Computed values

According to DFT (r2SCAN), nickel in an interstitial position in YSi3 [I4/mmm] has a binding energy of an extra nickel atom to the host lattice of 1.06 eV, a change in cell volume induced by one extra nickel atom of 7.5 Å³ and a total magnetic moment of the cell with one extra Ni atom relative to the pristine cell of 0.00 μB.
According to r2SCAN+rVV10, nickel in an interstitial position in Zn3Te2Se [Cc] has a binding energy of an extra nickel atom to the host lattice of -1.79 eV, a change in cell volume induced by one extra nickel atom of 4.8 Å³ and a total magnetic moment of the cell with one extra Ni atom relative to the pristine cell of 0.00 μB.
According to DFT (r2SCAN), interstitial Ni in ZnBeGe2N4 [I-4] (remark: with the framework broken) has a binding energy of an extra nickel atom to the host lattice of -4.31 eV.
At the DFT (r2SCAN) level, nickel in an interstitial position in Zr3Al3C [Fd-3m] shows a binding energy of an extra nickel atom to the host lattice of -1.33 eV, a change in cell volume induced by one extra nickel atom of 12.6 Å³ and a total magnetic moment of the cell with one extra Ni atom relative to the pristine cell of 0.00 μB.
According to DFT (r2SCAN), nickel in an interstitial position in Zn2Sn2As3N [C2] has a binding energy of an extra nickel atom to the host lattice of -1.05 eV, a change in cell volume induced by one extra nickel atom of 11.1 Å³ and a total magnetic moment of the cell with one extra Ni atom relative to the pristine cell of 0.00 μB.
At the r2SCAN+rVV10 level, nickel in an interstitial position in Hf2Te3 [R-3] shows a binding energy of an extra nickel atom to the host lattice of -0.08 eV, a change in cell volume induced by one extra nickel atom of 7.3 Å³ and a total magnetic moment of the cell with one extra Ni atom relative to the pristine cell of 0.00 μB.
At the r2SCAN+rVV10 level, nickel in an interstitial position in CuGeAsTe [R3m] (remark: with one Cu atom pushed out of its site, with the framework broken) shows a binding energy of an extra nickel atom to the host lattice of -0.59 eV.
At the DFT (r2SCAN) level, nickel in an interstitial position in CaGd4O7 [P-1] shows a binding energy of an extra nickel atom to the host lattice of -3.39 eV, a change in cell volume induced by one extra nickel atom of 8.2 Å³ and a total magnetic moment of the cell with one extra Ni atom relative to the pristine cell of 0.00 μB.